DFT results

RPBE ΔSCF on r2SCAN+rVV10 geometries gives a Si atom (in SiH2; bonded to 2 H, and to 4 Mo of the surface) of reacted SiH3Cl (split into SiH2 (on Mo), H (on Mo) and Cl (on Mo)) on pristine molybdenum (110) substrate (coverage 0.89 × 10¹⁴ cm⁻²) (remark: its lab check passed, but had no case like this; other products may be lower) a core-level Si 2p3/2 binding energy (from the Fermi level, calibrated to one measured line) of 99.20 eV.
DFT-r2SCAN gives an In atom (with a share of the trapped electrons; neighbours O at 2.05, 2.16, 2.20, 2.31 and 2.42 Å; nearest metal Zn at 2.98 Å; 2.14 Å from the defect) at an O vacancy with one H 3.4 Å away (charge -1; as H on metal; the missing O was bonded to 1 In, 1 Ga and 2 Zn; the metals nearest to the vacant site are In at 1.4 Å, In at 2.1 Å, In at 2.1 Å, Zn at 3.0 Å and Ga at 3.4 Å) in a-InGaZnO (In:Ga:Zn = 4:2:3) (remark: such values missed their lab check, which had only other elements; a learned potential made the glass; metals trap two of the electrons, and in HSE06 such forms are almost never as stable as charge +1) a quadrupole coupling C_Q of ¹¹⁵In of -213 MHz and a field-gradient asymmetry η of 0.36.
DD-RSH-CAM predicts that Ir incorporated on the Y sublattice (Ir<sub>Y</sub>) in trigonal yttrium oxyfluoride (remark: spin-orbit coupling matters here, and is left out; less sure for a partly filled d or f shell; the carriers may be the host's own; a charge may not be stable; the host's gap may be too wide) has a transition level above valence band (+4/+3) of 0.76 eV, a transition level below conduction band (+4/+3) of 7.77 eV, a transition level above valence band (+3/+2) of 1.81 eV and a transition level below conduction band (+3/+2) of 6.71 eV.
DFT-HSE06 predicts that the H-decorated V_N near the interface between Al<sub>2</sub>O<sub>3</sub> and GaN(0001) (in the GaN, 0.9 Å away from interface 2 with Al<sub>2</sub>O<sub>3</sub>, nitrogen face (000-1)) (remark: one site in one model; the passivant doesn't stay bonded at the defect; this method missed its lab check) has an isotropic Ga-69 hyperfine coupling of the atom with the most spin (charge state +3) of 185.6 MHz.
RPBE//rev-vdW-DF2 predicts that the reaction acac* → CH3C(CH)O* + CH3CO* on Ir(100) (acac: acetylacetonate) has an activation barrier from the adsorbed reactant of 0.35 eV.
DD-RSH-CAM gives Sc on Al's site in AlSb in F-43m an only stable charge of 0.00 e.
DD-PBE0 on HSE06 geometries predicts that Hf on Si's site next to Si on N's site in beta-Si3N4 in P63/m (charge -2, spin 1/2, on the N site with 3 Si at a mean 1.74 Å, about C1 symmetry, nucleus: Si with 3 N at 1.75 to 1.87 Å and 1 Si at 2.46 Å, 2.46 Å from the atom with the most spin) (remark: the isotropic part lacks core polarization) has an isotropic ²⁹Si hyperfine coupling a of 8.57 MHz and an axial ²⁹Si hyperfine coupling b (A∥ = a + 2b) of -0.95 MHz.
PBEsol on HSE06 geometries predicts that an In dangling bond (backed by two As and one O) with Si in place of the In (charge +1; spin moment 1 μB; 0.1 Å into the InAs from the interface; nearest its centre are Si at 0.0 Å, O at 1.7 Å and O at 1.7 Å) in a stack of HfO2 on In-terminated InAs(001) (remark: atoms' shifts narrowly missed their lab check; one small model of the interface) has an initial-state O 1s binding-energy shift caused by the defect (one atom 3.5 Å from the defect's centre) of 0.23 eV, an initial-state Hf 4f binding-energy shift caused by the defect (one atom 3.5 Å from the defect's centre) of 0.51 eV, an initial-state In 3d binding-energy shift caused by the defect (one atom 3.9 Å from the defect's centre) of 0.11 eV, an initial-state O 1s binding-energy shift caused by the defect (one atom 3.9 Å from the defect's centre) of 0.27 eV, an initial-state In 3d binding-energy shift caused by the defect (one atom 4.0 Å from the defect's centre) of 0.09 eV and an initial-state Hf 4f binding-energy shift caused by the defect (one atom 4.0 Å from the defect's centre) of 0.18 eV.
HSE06 ΔSCF on r2SCAN+rVV10 geometries gives a C atom (bonded to H and 2 C, and to Si of the surface) of intact adsorbed pyridine on bare 4H-SiC(11-20) (coverage 0.93 per nm²) (remark: not checked against measurements) a core-level C 1s binding-energy shift (relative to C bonded to H and 2 C in gaseous pyridine, 1.39 and 1.39 Å from its heavy neighbours) of -1.52 eV.
DFT-HSE06 gives ZrO<sub>2</sub> (polar orthorhombic, No. 29) doped with Ca and Mo on 6.25% and 6.25% of the cation sites respectively (fully relaxed Zr<sub>28</sub>Ca<sub>2</sub>Mo<sub>2</sub>O<sub>64</sub> supercell, one special quasi-random structure) (remark: not checked against measurements; uncertain, as one strain is very soft) a Hill bulk modulus of 145 GPa and a Hill shear modulus of 83 GPa.
HSE06 on r2SCAN+rVV10 geometries predicts that antipolar Pbca ZrO<sub>2</sub> co-doped with 6.25% Nb on the cation sublattice and 3.12% N on the anion sublattice (fully relaxed Zr<sub>30</sub>Nb<sub>2</sub>O<sub>62</sub>N<sub>2</sub> supercell, one special quasi-random structure) (remark: not checked against measurements) has an energy relative to the polar Pca21 phase of -2.8 meV per formula unit.
r2SCAN+rVV10 predicts that sulfur-substituted ZnO in the wurtzite structure at an anion-site concentration of 8.33% (monodomain state, Zn<sub>48</sub>O<sub>44</sub>S<sub>4</sub> cell at its equilibrium lattice parameters) (remark: not checked against measurements) has an elastic constant C11 of 199 GPa, an elastic constant C12 of 122 GPa, an elastic constant C13 of 110 GPa, an elastic constant C33 of 218 GPa and an elastic constant C44 of 36 GPa.
DFT-PBEsol gives the W_Si substitutional defect at the coherent heterointerface of C54 TiSi<sub>2</sub>(001) and α-quartz SiO<sub>2</sub>(0001) (O-terminated) (0.59 nm² per solute atom, 1:1 coincidence of surface unit cells, 0.1° in-plane rotation, strain in SiO<sub>2</sub> of -2.9% and -3.4%, a-axis shortest and c-axis longest) (remark: not checked against measurements; an idealized interface, with no sites tried inside the SiO2) a segregation energy from a substitutional site in bulk TiSi2 (negative if bound) (most stable site) of -1.18 eV.
RPBE-D3//r2SCAN+rVV10 gives SiHMe3 adsorbed on bare hexagonal La2O3(0001) (non-dissociative adsorption, θ = 0.83 nm⁻²) (remark: not checked against measurements; at best metastable, as a reacted form is lower in r2SCAN+rVV10) an adsorption energy (negative if bound) of -0.39 eV.
DFT-r2SCAN predicts that interstitial H (charge -1; with two electrons trapped on metals) in amorphous InGaZnO<sub>4</sub> with a low mass density of 5.53 g cm⁻³ (remark: not checked against measurements; a learned potential made the glass; with the core hole its sign may differ; some sites may ionize in a larger cell; some sites aren't minima in HSE06; most sites include a lasting rearrangement of the glass; most sites are probably less stable than at charge +1) has a scatter (1σ) of the initial-state O 1s binding-energy shift (among 32 sites, each averaged over the O other than a hydroxyl's within 4 Å of the defect, relative to the same atoms without it) of 0.13 eV.
r2SCAN+rVV10 gives the ligand transfer F* + Si(CH3)3(OCH3) → OCH3* + SiF(CH3)3, which hands OCH3 to a top Al atom (originally bonded to 3 O and 3 F) on fluorinated α-Al2O3(0001), with 15.3 F per nm² (1.37 nm² cell) (remark: a surface atom is also pulled from its site; the product has a lower form) a zero-point correction to the reaction energy (from the separated reactants to the separated products) of -0.02 eV.